Calculated properties

At the DFT (PBEsol) level, a neutral N-on-Li antisite defect (next to 4 Li, 4 N and 2 V) in α-lithium nitridovanadate (48-atom cell) shows an average outward displacement of the defect's nearest neighbors of 0.046 angstrom and a greatest distance moved by any host atom of 0.543 angstrom.

According to HSEsol+SOC, a neutral Ba-site vacancy (site 2 of 2) in Ba3Zn4Ge2 (space group C2/m, no. 12) (27-atom cell) has an electronic density of states near the Fermi level (within about 0.4 eV) of 0.424 states/eV per atom.

According to DFT (r2SCAN), W2IrRh3Al2 (space group I4mm) has an electronic density of states near the Fermi level (within about 0.4 eV) of 0.318 states/eV per atom, a Voigt–Reuss–Hill shear modulus of 160.5 GPa, an isotropic Young's modulus in the Voigt–Reuss–Hill (VRH) scheme of 402.4 GPa, a WRh2Al–WIr2Al mixing energy (P4/mmm endmembers as reference) of -5.093 meV/atom, a VRH Poisson's ratio of 0.253 and an isotropic aggregate VP of 5.951 km s⁻¹.

According to DFT (PBEsol), Ti3Cu2Al4 (space group C2/m, no. 12) has an electronic density of states near the Fermi level (within about 0.2 eV) of 0.624 states/eV per atom.

At the DFT (PBEsol) level, a neutral Zn-site vacancy (site 2 of 2) in Cd2HgZn2S5 (space group Cm, no. 8) (30-atom cell) (remark: doubtful) shows a total spin moment ms of the cell of 0.306 μB and a largest single-site spin moment (m_max) of 0.041 μB.

According to DFT (LDA), the (1 1 0) face of Zr2TiNi (space group P4mm, no. 99) (6.5 Å film) (remark: doubtful: it includes the strain energy of another functional's geometry) has a surface energy γ of 1.90 J/m2.

At the DFT (r2SCAN) level, Ta2Nb2TiC5 (space group R3m) shows an a of 3.146 angstrom and a c of 38.46 angstrom.

At the DFT (PBEsol) level, the (001) surface of Ir2In5 (space group C2/c) (3.8 Å film) shows a work function Φ of 4.05 eV.

At the r2SCAN+D3(BJ) level, a Na-on-Nb substitution in niobium monosulfide (NbS) (space group P3m1, no. 156) (1 in 18) shows an electronic density of states near the Fermi level (within about 0.4 eV) of 0.532 states/eV per atom.

At the DFT (r2SCAN) level, the (1 1 0) face of NaLi2AsO4 (space group Pmn21, no. 31) (8.4 Å film) shows an ionization potential of 5.72 eV.

According to r2SCAN+rVV10, the (1 0 0) face of SrPdAl3 (space group I4mm, no. 107) (8.7 Å film) has a work function Φ of 3.82 eV.

According to DFT (PBEsol), Y3CuSnSeS6 (space group P1, no. 1) (middle pair) has a pair interaction energy (negative = attractive) of -0.046 eV.

According to HSE12s, the (10-10) face of CaAu2AgZn2 (space group P-3m1, no. 164) (7.7 Å film) has a work function Φ of 4.30 eV.

At the DFT (PBEsol) level, a neutral O vacancy (next to 2 Si) in GeSiO4 (space group P2221) (24-atom cell, from the pure elements) shows a defect formation enthalpy ΔHf of 5.32 eV.

According to DFT (r2SCAN), P substituting for C (site 2 of 8) in Hf3Ta4NbC8 (space group Cm) (1 in 24) has an electronic density of states near the Fermi level (within about 0.4 eV) of 0.273 states/eV per atom.

According to DFT (PBEsol), a Pb-on-Sb substitution in Sr2Sb (space group I4/mmm, no. 139) (1 in 10) has a total spin moment ms of the cell of 0.997 μB and a largest single-site spin moment (m_max) of 0.015 μB.

According to DFT (r2SCAN), the (001) surface of FeCo3Ge (space group Cmcm) (7.9 Å film) has a work function Φ of 4.70 eV.

According to MS0, Sr2FeTaO6 (space group Fm-3m, no. 225) (remark: not the ground state) has a largest single-site spin moment (m_max) of 4.170 μB.

At the hybrid DFT (HSE06) level, a neutral Ge-on-Sn antisite in Sn2Si4C5Ge (space group P2) (24-atom cell, from the pure elements) shows a defect formation enthalpy ΔHf of -0.86 eV.

According to DFT (r2SCAN), Zn3SeTe2 (space group P63mc) has a formation enthalpy of -0.63 eV/atom.

According to DFT (PBEsol), the (1 1 0) face of Ba2Sn3O8 (space group C2/m, no. 12) (17.1 Å film) has a surface energy γ of 0.80 J/m2.

At the hybrid DFT (HSE06) level, KCdN3O6 (space group R3, no. 146) shows a computed widest DOS gap near the Fermi level EF of 4.149 eV and a computed gap between the highest occupied and lowest unoccupied levels of 4.149 eV.

At the r2SCAN+SOC level, the (0 1 0) face of Hf5C4N (space group Immm, no. 71) (6.9 Å film) (remark: doubtful: it includes the strain energy of another functional's geometry) shows a surface energy γ of 1.87 J/m2.

According to r2SCAN+SOC, a Se-on-As substitution in Al4N2PAs (space group P3m1, no. 156) (1 in 4) has an electronic density of states near the Fermi level (within about 0.4 eV) of 0.126 states/eV per atom.

According to hybrid DFT (HSE06), a Cd-on-Al substitution (site 1 of 5) in Ga3Al5N7P (space group P3m1, no. 156) (1 in 15) has a computed gap between the highest occupied and lowest unoccupied levels of 0.000 eV.

According to r2SCAN+SOC, the (1 0 0) face of YAgS2 (space group P2/m, no. 10) (6.5 Å film) has an ionization potential of 5.12 eV.

At the PET-MAD-S 1.6 (machine-learned potential) level, YZrGe (space group P4/nmm, no. 129) shows a bulk modulus B of 76 GPa.

According to PET-MAD-S 1.6 (machine-learned potential), the (0 0 1) face of Zr6Ru5Pd (space group Immm, no. 71) (20.7 Å film) has a surface energy γ of 2.22 J/m2.

According to r2SCAN+rVV10, a neutral interstitial Cu atom in Cs2CaCd2S4 (space group C2/m, no. 12) (36-atom cell) has a computed widest DOS gap near the Fermi level EF of 1.701 eV and a computed gap between the highest occupied and lowest unoccupied levels of 0.000 eV.

According to PBEsol+DMFT, a neutral Ga-on-Mn antisite defect in MnGaAlO4 (space group Cmcm, no. 63) (28-atom cell) (remark: not the ground state) has a largest persistent d-electron local moment in the paramagnet of 4.867 μB and a largest unscreened (instantaneous) d-shell local moment of 4.880 μB.

At the DFT (r2SCAN) level, a neutral Sn-site vacancy in Au5Sn2Sb2 (space group C2/m, no. 12) (27-atom cell, from the pure elements) shows a defect formation enthalpy ΔHf of 0.58 eV.

According to hybrid DFT (HSE06), FePdNi4 (space group C2/m) has an electronic density of states near the Fermi level (within about 0.2 eV) of 0.269 states/eV per atom, a spin polarization around the Fermi energy of -23.05 % and a largest single-site spin moment (m_max) of 3.473 μB.